Task: estimate the optPBE-vdW result for KHBr$_{2}$ (R-3m).
Answer: volume per atom 36.4 Å³ per atom

Task: estimate the r2SCAN meta-GGA result for Fe2Zn2Ge (P-3m1).
Answer: electronic DOS in a window of about ±0.2 eV centered on the Fermi energy 0.423 states/eV per atom, spin polarisation in the vicinity of the Fermi level -32.08 % and maximum atom-resolved spin moment 2.530 Bohr magnetons

Q: What does PET-MAD-S 1.6 (machine-learned potential) give for RhCaTlI$_{6}$ (P312)?
A: The E$_{form}$ is -1.03 eV per atom.

Task: estimate the DFT (PBEsol) result for CuNiSc (Cmcm).
Answer: electronic DOS in a window of about ±0.2 eV centered on the Fermi energy 0.747 states/eV per atom, modulus of rigidity (Hill average) 43.52 GPa, aggregate Young's modulus Y (VRH) 117.4 GPa, free-carrier plasma energy averaged over all directions 4.128 eV, direction-averaged resistivity scaling figure of merit (ρ$_{0λ}$) 10.47 10⁻¹⁶ Ω m² and Poisson's ratio from the Hill-averaged bulk and shear moduli 0.348

Q: What does r2SCAN meta-GGA give for CoFeCrSi (F-43m) (remark: doubtful)?
A: The lowest Γ-point phonon frequency excluding acoustic modes (imaginary reported as negative) is 254.9 cm-1.

Task: estimate the MACE-MPA-0 (machine-learned potential) result for ordered MnCd$_{0.5}$Hg$_{0.5}$S$_{1.5}$Se$_{0.5}$ (Pm) (remark: not the ground state; without LO-TO splitting).
Answer: ω$_{max}$(Γ) 279 cm-1

Task: estimate the B3LYP result for FeCa$_{2}$H$_{6}$ (Fm-3m).
Answer: calculated band gap E$_{g}$ 4.21 eV

Task: estimate the DFT (PBEsol) result for BiCaK (P4/nmm).
Answer: volume per atom 39.7 Å³ per atom

Task: estimate the r2SCAN meta-GGA result for ordered InP$_{0.4}$As$_{0.4}$Sb$_{0.2}$ (Cm) (uniaxially strained by +0.8% along [100]) (remark: without LO-TO splitting).
Answer: ω$_{max}$(Γ) 312 cm-1

Task: estimate the r2SCAN0 result for Sn$_{2}$MgBeAs$_{4}$ (I-42m).
Answer: calculated band gap E$_{g}$ 1.76 eV

Q: What does HSE06 hybrid DFT give for ordered Hg$_{0.25}$Zn$_{0.75}$O (P-4m2)?
A: The volume per atom is 13.1 Å³ per atom.

Task: estimate the DFT (PBEsol) result for MgGeN$_{2}$ (R-3m).
Answer: electron effective mass m* 0.39 m₀